Computed values

the reaction RhH* + H* → Rh* + H2* on Al/Rh-terminated RhAl(110)
functional: harmonic transition-state theory on r2SCAN+rVV10//rev-vdW-DF2
remark: the same calculation in rev-vdW-DF2 missed its lab check on barriers; only an estimate, as no saddle converged
log10 of the forward rate constant in s⁻¹ (200 °C, per site at unit coverages): -1.4
log10 of the forward rate constant in s⁻¹ (300 °C, per site at unit coverages): 1.0
log10 of the forward rate constant in s⁻¹ (400 °C, per site at unit coverages): 2.6
log10 of the backward rate constant in s⁻¹ (300 °C, per site at unit coverages): 5.0

second intermediate in the aqueous cleavage of the Si-N bond of Si(OH)3-N(SiH3)2 (a cluster model of silicon nitride) by two HF, 3 further explicit waters, etchant at 1 mol/L, its parts already together, associative path; at this point: adduct
functional: B3LYP-D4/C-PCM
Si-N distance (bond to the leaving group): 1.743 Å
Si-F distance (new bond): 1.715 Å
angle between the new bond and the bond to the leaving group: 94 degrees

gaseous AlMe3(OMe2), name: (dimethyl ether)trimethylaluminium
functional: ωB97X-D3(BJ)
zero-point energy: 5.167 eV

β-Si3N4(0001) functionalized with NH2 at 6.0/nm² and NH at 6.0/nm², loss peak (mostly the scissor of NH2 bonded to Si) in the infrared difference spectrum (after less before, reacting groups only, field normal to the surface, 20 cm-1 line width) of the step N-HfCl3* + NH3 → N-HfCl2(NH2)* + HCl (earlier: HfCl4 binds at N-H and loses Cl as HCl), in-plane cell area of 1.5 nm²
functional: r2SCAN+rVV10
remark: not checked against measurements; the product may have lower forms
infrared intensity lost (per cell, as that of one line of the same height): 22 km/mol

InGaZnO4 quenched into the amorphous state at 270 K ps⁻¹, O atom (bonded to 2 In and 2 Zn at 1.98 to 2.42 Å), melt-quench model no. 4, without defects
functional: LAK on r2SCAN geometries
remark: such values missed their lab check; a learned potential made the glass
quadrupole coupling C_Q of ¹⁷O: 3.61 MHz

thermal ALD of molybdenum on Mo(110) with Mo(C6H6)(CO)3 as the precursor and 1,3-cyclohexadiene as the co-reactant, doses: 10 Pa for 2 s then 100 Pa for 10 s, with 5 s purges, chd: 1,3-cyclohexadiene
functional: a mean-field microkinetic model on rev-vdW-DF2 (worse than guessing on published processes)
remark: this model missed its lab check; the model has no sink for the precursor's carbon, so any that stays limits growth; no growth of Mo, with solid C favoured; that may be false, as this functional puts deposition too far uphill; the precursor alone deposits more if its residues can form a compound; not yet steady
net Mo growth per cycle (400 °C): 0.086 atoms/nm²

tetragonal (P42/nmc) Hf0.5Zr0.5O2 with Sn on 6.25% of the cation sites, clamped to the polar phase's (001) plane at 0% biaxial strain, in its own lowest orientation, one quasi-random Hf15Zr15Sn2O64 cell
functional: GGA-PBEsol
remark: not checked against measurements
shortest edge of the pseudocubic cell: 5.033 Å
middle edge of the pseudocubic cell: 5.066 Å
longest edge of the pseudocubic cell: 5.248 Å

freestanding ZnO thin film with (11-20) orientation and 10 cation layers derived from the wurtzite structure (P63mc), each surface carrying 1 added H2O per 29 Å²
functional: r2SCAN+rVV10
remark: this method missed its lab check
surface energy (mean of both faces, relative to the crystal and free H2O at 0 K): 0.56 J/m2
energy change from the bare film (per H2O taken up, negative if favorable): -1.424 eV

the gas-phase reaction GaMe2(NHiPr) → GaHMe2 + HN=CMe2
functional: ωB97M-V//PBE0-D3(BJ)
remark: not checked against measurements
activation enthalpy at 298 K (one step): 138.2 kJ/mol
Gibbs energy of activation at 298 K and 1 bar (one step): 142 kJ/mol
Gibbs energy of activation at 500 K and 1 bar (one step): 143 kJ/mol
Gibbs energy of activation at 700 K and 1 bar (one step): 143 kJ/mol

gas-phase dissociative ionization e⁻ + Ni(dmamp)2 → Ni(dmamp)⁺ + dmamp + 2 e⁻, dmamp: 1-dimethylamino-2-methyl-2-propoxo
functional: PBE0-D3(BJ)//ωB97X-D3(BJ)
remark: not checked against measurements
thermochemical threshold energy at 0 K: 10.46 eV

amorphous ternary oxide containing gallium and zinc in a mole ratio of 1 to 2, O atom (neighbours Zn at 1.90 Å (which has 4 O), Zn at 1.92 Å (4 O), Zn at 2.01 Å (4 O), Zn at 2.08 Å (3 O); 3.35 Å from the defect) at an O vacancy (charge +1; the missing O was bonded to 1 Ga and 2 Zn; nearest metals Zn at 1.7 Å, Ga at 1.9 Å, Zn at 2.5 Å, Zn at 3.4 Å and Zn at 3.4 Å)
functional: r²SCAN
remark: a learned potential made the glass; this form is never the stable one in HSE06
net s spin on the atom (in its PAW sphere): 0.003 electrons
net p spin on the atom (in its PAW sphere): 0.046 electrons

4H-SiC (P63mc), B on Si's site next to P on Si's site, 4H polytype, charge 0, on the Si site with 4 C at 1.89 to 1.90 Å and the Si site with 4 C at 1.88 to 1.89 Å, atom: B with 4 C at 1.74 to 1.84 Å, part of the defect
functional: r²SCAN
Bader charge of B (ground state): 1.70 e